| Crystal | Symmetry | Case | Method | γ_surf [J m-2] |
|---|---|---|---|---|
| YNi4Si | Cmmm | (010) surface, no spin | r²SCAN | 2.0 |